DFT results

r2SCAN+rVV10 gives a Cl atom (in BCl2; bonded to B, and to Zn of the surface) of reacted BCl3 (split into BCl2 (on O and Zn) and Cl (on Ga)) on bare amorphous InGaZnO4 substrate (coverage 0.86 per nm²) (remark: one small patch, and a learned potential made the glass; other products may be lower) an interatomic distance between bonded Cl and B atoms of 1.90 Å, an adsorbate–surface Cl–Zn bond length of 2.52 Å and a z − z(top heavy atom of the adsorbate-free surface) of 0.5 Å.
r2SCAN+rVV10 gives a Cl atom (in BCl2; bonded to B, and to Si of the surface) of reacted BCl3 (split into BCl2 (on N and Si) and Cl (on Si)) on bare β-Si3N4(0001) (coverage 0.67 per nm²) (remark: the surface is metastable, as it has a lower form; other products may be lower) an interatomic distance between bonded Cl and B atoms of 1.85 Å, an adsorbate–surface Cl–Si bond length of 2.32 Å and a z − z(top heavy atom of the adsorbate-free surface) of 1.5 Å.